crystal  space group  method  result
MgHg2Cd2S5  Imm2  r²SCAN  electron effective mass 0.14 m_0
VSn2I6  C2/m  LDA  largest local spin magnetic moment μ_spin 2.497 μ_B; harmonic average of the effective mass of holes over crystal directions 0.861 m_0